Computed values

yttrium titanium tantalate (space group P42nm, tetragonal)
functional: r2SCAN
hole mass (harmonic mean over directions): 2.521 m_e

KZn4As3 (space group P4/mmm, tetragonal)
functional: HSE06
computed smallest direct gap: 0.771 eV